compound, system, functional, remark, result
"Mn/1H-WS2 free-standing monolayer with one S2 double vacancy, both S atoms of a column removed (one Mn atom)", -, r²SCAN+rVV10, this method missed its lab check, "binding energy (at its deepest site, against the free atom, positive if bound) 2.85 eV; energy relative to the free atom (at the transition state for passing through) 1.31 eV; energy relative to bulk Mn (at its deepest site) 0.61 eV; energy relative to bulk Mn (at the transition state for passing through) 4.77 eV; energy relative to an adatom on the pristine sheet (at its deepest site) -2.22 eV; energy relative to an adatom on the pristine sheet (at the transition state for passing through) 1.94 eV"
amorphous Ga2O3 containing an O_i defect, "at the position where it settles into a peroxide moiety at charge 0, one O bridging Ga atoms at 1.92 and 2.08 Å, the other bridging Ga atoms at 1.89 and 2.10 Å", DD-PBE0, "a learned potential made the glass; not checked against measurements, and a related check on crystals missed; a single hole may be bound too weakly; one site in one model; includes a lasting rearrangement of the glass", effective correlation energy U -0.52 eV